We ran LAK ΔSCF on r²SCAN geometries on a Zn atom (neighbours O at 1.87, 1.96, 1.99 and 1.99 Å; nearest metal Zn at 2.84 Å) in amorphous Ga-Zn oxide (Ga:Zn = 1:1) (defect-free, quenched sample 6) (remark: not checked against measurements; a learned potential made the glass) and found that its core-level Zn 2p binding-energy shift (relative to its element's mean in the defect-free film) is 0.16 eV.

When a Zn atom (with a share of the trapped electrons; neighbours O at 1.97, 2.00 and 2.05 Å; nearest metal In at 2.55 Å; 1.98 Å from the defect) at an O vacancy with one H 4.0 Å away (charge -1; as H on metal; the missing O was bonded to 4 Zn; the metals nearest to the vacant site are In at 1.9 Å, Zn at 2.0 Å, Zn at 2.0 Å, Zn at 2.0 Å and In at 3.2 Å) in indium zinc oxide (amorphous, 1 In per 5 Zn) is calculated with r²SCAN ΔSCF (remark: not checked against measurements; a learned potential made the glass; it may ionize in a larger cell; metals trap two of the electrons, and in HSE06 such forms are almost never as stable as charge +1; without the cell's charged background, about 0.2 eV higher per unit of positive charge), the core-level Zn 2p binding-energy shift (relative to its element's mean in the defect-free film) is -0.16 eV.

When a vacant S site in zincblende ZnS (charge 0, atom: Zn with 3 S at 2.26 Å, 2.7 Å from the defect) is calculated with HSE06 ΔSCF on r²SCAN geometries (remark: such values missed their lab check, which had only other elements), the core-level Zn 2p binding-energy shift (relative to the perfect crystal) is 0.63 eV.

When a Zn atom (neighbours O at 2.00, 2.04, 2.10, 2.18 and 2.20 Å; nearest metal In at 3.09 Å) in amorphous In-Ga-Zn-O (In:Ga:Zn = 4:1:1) (defect-free quenched configuration #6) is calculated with HSE06 ΔSCF on r²SCAN geometries (remark: not checked against measurements; a learned potential made the glass), the core-level Zn 2p binding-energy shift (relative to its element's mean in the defect-free film) is -0.20 eV.

When a complex of a substitutional Ge impurity at the Al site and a substitutional Zn impurity at the Al site in alpha-Al$_{2}$O$_{3}$ (R-3c, #167) (charge 0, atom: Zn with 6 O at 1.91 to 2.26 Å, part of the defect) is calculated with HSE06 ΔSCF on r²SCAN geometries (remark: such values missed their lab check, which had only other elements), the core-level Zn 2p binding-energy shift (relative to Zn on Al's site at charge -1) is 0.63 eV.

When a Zn atom (neighbours O at 1.94, 2.00 and 2.04 Å; H at 1.58 Å; nearest metal Zn at 2.95 Å; 1.58 Å from the defect) at interstitial H (charge -1; as H on metal; nearest metals Zn at 1.6 Å, In at 1.9 Å, Zn at 2.4 Å, Zn at 3.1 Å and Zn at 3.4 Å) in amorphous In-Zn oxide (In:Zn = 1:3) is calculated with LAK ΔSCF on r²SCAN geometries (remark: not checked against measurements; a learned potential made the glass; usually not the lowest form at this charge; without the cell's charged background, about 0.2 eV higher per unit of positive charge), the core-level Zn 2p binding-energy shift (relative to its element's mean in the defect-free film) is 0.04 eV.

When a Zn atom (neighbours O at 1.90, 1.93, 1.98 and 2.43 Å; nearest metal Zn at 2.82 Å; 3.81 Å from the defect) at an O vacancy (charge +2; the missing O was bonded to 2 Ga and 1 Zn; nearest metals Ga at 1.4 Å, Zn at 2.2 Å, Ga at 2.5 Å, Zn at 2.7 Å and Zn at 2.8 Å) in amorphous In-Ga-Zn oxide (In:Ga:Zn = 2:1:3) is calculated with r²SCAN ΔSCF (remark: not checked against measurements; a learned potential made the glass; includes a lasting rearrangement of the glass; without the cell's charged background, about 0.2 eV higher per unit of positive charge), the core-level Zn 2p binding-energy shift (relative to its element's mean in the defect-free film) is 0.50 eV.

When a Zn atom (neighbours O at 1.89, 1.96 and 2.02 Å; H at 1.68 Å; nearest metal Zn at 2.73 Å; 1.68 Å from the defect) at an O vacancy holding one H (charge +1; as H on metal; the missing O was bonded to 1 In and 3 Zn; nearest metals Zn at 1.7 Å, In at 1.9 Å, Zn at 2.2 Å, Zn at 2.7 Å and In at 3.3 Å) in amorphous In-Zn oxide (In:Zn = 1:2) is calculated with HSE06 ΔSCF on r²SCAN geometries (remark: not checked against measurements; a learned potential made the glass; without the cell's charged background, about 0.2 eV higher per unit of positive charge), the core-level Zn 2p binding-energy shift (relative to its element's mean in the defect-free film) is 0.67 eV.

We ran HSE06 ΔSCF on r²SCAN geometries on a Zn atom (neighbours O at 1.87, 1.92, 1.94 and 2.46 Å; nearest metal Ga at 2.82 Å; 2.81 Å from the defect) at interstitial H (charge +1; as a hydroxyl; nearest metals Ga at 2.3 Å, Ga at 2.5 Å, Ga at 2.5 Å, Ga at 2.7 Å and Zn at 2.8 Å) in gallium zinc oxide (amorphous, 2 Ga per 1 Zn) (remark: not checked against measurements; a learned potential made the glass; includes a lasting rearrangement of the glass; without the cell's charged background, about 0.2 eV higher per unit of positive charge) and found that its core-level Zn 2p binding-energy shift (relative to its element's mean in the defect-free film) is 0.66 eV.

When a Zn atom (neighbours O at 1.99, 2.02, 2.04, 2.05 and 2.15 Å; nearest metal Ga at 2.75 Å) in amorphous In-Ga-Zn-O (In:Ga:Zn = 2:1:1) (defect-free quenched configuration #8) is calculated with HSE06 ΔSCF on r²SCAN geometries (remark: not checked against measurements; a learned potential made the glass), the core-level Zn 2p binding-energy shift (relative to its element's mean in the defect-free film) is -0.57 eV.

When a Zn atom (with a share of the trapped electrons; neighbours O at 1.98, 2.07 and 2.09 Å; nearest metal Zn at 2.54 Å; 1.74 Å from the defect) at an O vacancy (charge 0; the missing O was bonded to 4 Zn; nearest metals Zn at 1.3 Å, Zn at 1.7 Å, Zn at 1.8 Å, Zn at 2.9 Å and Zn at 3.5 Å) in gallium zinc oxide (amorphous, 1 Ga per 5 Zn) is calculated with LAK ΔSCF on r²SCAN geometries (remark: not checked against measurements; a learned potential made the glass), the core-level Zn 2p binding-energy shift (relative to its element's mean in the defect-free film) is -0.17 eV.

When a Zn atom (neighbours O at 1.93, 1.95 and 1.99 Å; H at 1.65 Å; nearest metal Zn at 2.73 Å; 1.65 Å from the defect) at an O vacancy holding one H (charge -1; as H on metal; the missing O was bonded to 2 In and 2 Zn; nearest metals In at 2.0 Å, Zn at 2.0 Å, In at 2.1 Å, Zn at 2.3 Å and Ga at 3.4 Å) in amorphous In-Ga-Zn oxide (In:Ga:Zn = 2:1:2) is calculated with r²SCAN ΔSCF (remark: not checked against measurements; a learned potential made the glass; it may ionize in a larger cell; metals trap two of the electrons, and in HSE06 such forms are almost never as stable as charge +1; without the cell's charged background, about 0.2 eV higher per unit of positive charge), the core-level Zn 2p binding-energy shift (relative to its element's mean in the defect-free film) is 0.13 eV.

We ran HSE06 ΔSCF on r²SCAN geometries on a Zn atom (with a share of the trapped electrons; neighbours O at 2.00, 2.05 and 2.08 Å; nearest metal Ga at 2.42 Å; 2.46 Å from the defect) at interstitial H (charge -1; as a hydroxyl; nearest metals Zn at 2.5 Å, In at 2.6 Å, In at 2.7 Å, In at 2.7 Å and In at 2.7 Å) in a-InGaZnO$_{4}$ (cooling rate 3 K/ps) (remark: not checked against measurements; a learned potential made the glass; metals trap two of the electrons, and in HSE06 such forms are almost never as stable as charge +1; includes a lasting rearrangement of the glass; without the cell's charged background, about 0.2 eV higher per unit of positive charge) and found that its core-level Zn 2p binding-energy shift (relative to its element's mean in the defect-free film) is -0.28 eV.

We ran LAK ΔSCF on r²SCAN geometries on a Zn atom (neighbours O at 1.93, 1.95, 2.02 and 2.02 Å; nearest metal Zn at 2.77 Å) in amorphous In-Ga-Zn-O (In:Ga:Zn = 1:3:6) (defect-free quenched configuration #7) (remark: not checked against measurements; a learned potential made the glass) and found that its core-level Zn 2p binding-energy shift (relative to its element's mean in the defect-free film) is 0.15 eV.

When the nearest metal to an H on metal at an O vacancy holding one H (charge -1; with two electrons trapped on metals) in gallium zinc oxide (amorphous, 5 Ga per 1 Zn) is calculated with LAK ΔSCF on r²SCAN geometries (remark: not checked against measurements; a learned potential made the glass; without the cell's charged background, about 0.2 eV higher per unit of positive charge), the core-level Zn 2p binding-energy shift (relative to its element's mean in the defect-free film, mean over 4 sites where that is Zn) is 0.08 eV, the core-level Zn 2p binding-energy shift (relative to its element's mean in the defect-free film, lowest of 4 sites where that is Zn) is -0.26 eV and the core-level Zn 2p binding-energy shift (relative to its element's mean in the defect-free film, highest of 4 sites where that is Zn) is 0.23 eV.

We ran LAK ΔSCF on r²SCAN geometries on a Zn atom (neighbours O at 1.95, 1.98, 2.00 and 2.07 Å; nearest metal Zn at 2.68 Å; 2.52 Å from the defect) at interstitial H (charge +1; as a hydroxyl; nearest metals Zn at 2.5 Å, Zn at 2.6 Å, Zn at 2.6 Å, In at 2.6 Å and In at 2.8 Å) in indium zinc oxide (amorphous, 1 In per 1 Zn) (remark: not checked against measurements; a learned potential made the glass; without the cell's charged background, about 0.2 eV higher per unit of positive charge) and found that its core-level Zn 2p binding-energy shift (relative to its element's mean in the defect-free film) is 0.48 eV.

We ran HSE06 ΔSCF on r²SCAN geometries on a Zn atom (neighbours O at 1.83, 1.84 and 1.93 Å; nearest metal Zn at 3.13 Å; 2.41 Å from the defect) at an O vacancy (charge +2; the missing O was bonded to 1 In and 3 Zn; nearest metals Zn at 1.9 Å, Zn at 2.3 Å, Zn at 2.4 Å, In at 2.5 Å and In at 3.3 Å) in indium zinc oxide (amorphous, 2 In per 1 Zn) (remark: not checked against measurements; a learned potential made the glass; without the cell's charged background, about 0.2 eV higher per unit of positive charge) and found that its core-level Zn 2p binding-energy shift (relative to its element's mean in the defect-free film) is 0.58 eV.

We ran PBEsol ΔSCF on HSE06 geometries on a Zn atom (bonded to 4 O at 1.95 to 2.07 Å; 1.3 Å from the defect's centre; 0.7 Å into the amorphous In3GaZn2O8 from the interface) at an In vacancy with added 2 H (charge +1; 1.5 Å into the amorphous In3GaZn2O8 from the interface) in a stack of amorphous Al2O3 on amorphous In3GaZn2O8 (remark: atoms' shifts narrowly missed their lab check; one small model of the interface; includes a wider rearrangement of the stack) and found that its core-level Zn 2p binding-energy shift (relative to the same atom without the defect) is 0.56 eV, its initial-state part of the Zn 2p shift (relative to the same atom without the defect) is 0.36 eV and its final-state (screening) part of the Zn 2p shift (relative to the same atom without the defect) is 0.20 eV.

When a Zn atom (with a share of the trapped electrons; neighbours O at 1.94, 1.98 and 2.00 Å; nearest metal Zn at 2.50 Å; 1.76 Å from the defect) at an O vacancy with one H 3.9 Å away (charge -1; as H on metal; the missing O was bonded to 4 Zn; the metals nearest to the vacant site are Zn at 1.6 Å, Zn at 1.8 Å, Zn at 1.9 Å, Zn at 2.1 Å and Zn at 2.9 Å) in amorphous Ga-Zn oxide (Ga:Zn = 1:2) is calculated with LAK ΔSCF on r²SCAN geometries (remark: not checked against measurements; a learned potential made the glass; it may ionize in a larger cell; metals trap two of the electrons, and in HSE06 such forms are almost never as stable as charge +1; without the cell's charged background, about 0.2 eV higher per unit of positive charge), the core-level Zn 2p binding-energy shift (relative to its element's mean in the defect-free film) is -0.69 eV.

We ran r²SCAN ΔSCF on HSE06 geometries on a Zn atom (bonded to 4 O at 1.96 to 2.08 Å; 2.0 Å from the defect's centre; 0.1 Å into the amorphous In3GaZn2O8 from the interface) at an O vacancy (charge +2; 0.4 Å into the amorphous HfO2 from the interface) in a stack of HfO$_{2}$ on In$_{3}$GaZn$_{2}$O$_{8}$ (both amorphous) (remark: atoms' shifts narrowly missed their lab check; one small model of the interface; includes a wider rearrangement of the stack; atoms move off their sites) and found that its core-level Zn 2p binding-energy shift (relative to the mean line inside the amorphous In3GaZn2O8 without the defect) is 0.68 eV.

When a Zn atom (with a share of the trapped electrons; neighbours O at 1.95, 1.99 and 2.05 Å; nearest metal In at 2.54 Å; 4.71 Å from the defect) at interstitial H (charge -1; as a hydroxyl; nearest metals Zn at 2.3 Å, In at 2.6 Å, Ga at 2.8 Å, In at 2.9 Å and Zn at 3.0 Å) in amorphous In-Ga-Zn-O (In:Ga:Zn = 5:1:3) is calculated with HSE06 ΔSCF on r²SCAN geometries (remark: not checked against measurements; a learned potential made the glass; it may ionize in a larger cell; metals trap two of the electrons, and in HSE06 such forms are almost never as stable as charge +1; without the cell's charged background, about 0.2 eV higher per unit of positive charge), the core-level Zn 2p binding-energy shift (relative to its element's mean in the defect-free film) is -0.12 eV.

We ran r²SCAN ΔSCF on a metal with a share of the trapped electrons at interstitial H (charge -1; with two electrons trapped on metals) in amorphous In-Ga-Zn oxide (In:Ga:Zn = 2:3:1) (remark: not checked against measurements; a learned potential made the glass; without the cell's charged background, about 0.2 eV higher per unit of positive charge; some sites may ionize in a larger cell; some sites include a lasting rearrangement of the glass; most sites are probably less stable than at charge +1) and found that its core-level Zn 2p binding-energy shift (relative to its element's mean in the defect-free film, mean over 4 sites where that is Zn) is -0.37 eV, its core-level Zn 2p binding-energy shift (relative to its element's mean in the defect-free film, lowest of 4 sites where that is Zn) is -0.64 eV and its core-level Zn 2p binding-energy shift (relative to its element's mean in the defect-free film, highest of 4 sites where that is Zn) is 0.21 eV.

We ran HSE06 ΔSCF on r²SCAN geometries on a Zn atom (neighbours O at 2.00, 2.03, 2.07, 2.08 and 2.08 Å; nearest metal Zn at 2.95 Å; 2.66 Å from the defect) at interstitial H (charge +1; as a hydroxyl; nearest metals Zn at 2.4 Å, Zn at 2.5 Å, Zn at 2.7 Å, Zn at 2.8 Å and Ga at 3.1 Å) in amorphous In-Ga-Zn-O (In:Ga:Zn = 3:1:2) (remark: not checked against measurements; a learned potential made the glass; without the cell's charged background, about 0.2 eV higher per unit of positive charge) and found that its core-level Zn 2p binding-energy shift (relative to its element's mean in the defect-free film) is -0.07 eV.

We ran r²SCAN ΔSCF on HSE06 geometries on a Zn atom (bonded to 4 O at 1.89 to 2.10 Å; 1.3 Å from the defect's centre; 2.1 Å into the amorphous InGa3Zn2O8 from the interface) at a Ga vacancy with added H (charge -2; 1.6 Å into the amorphous InGa3Zn2O8 from the interface) in a stack of amorphous Al2O3 on amorphous InGa3Zn2O8 (remark: atoms' shifts narrowly missed their lab check; one small model of the interface; includes a wider rearrangement of the stack; atoms move off their sites) and found that its core-level Zn 2p binding-energy shift (relative to the same atom without the defect) is -1.38 eV.